Computed values

Compound, Space group, Theory, Formation energy per atom [eV/atom], measured
BaH2, Pnma, PET-OMat-S (machine-learned potential), -0.52, "formation enthalpy = -171.2 kJ/mol, or -0.5915 eV/atom (298 K)"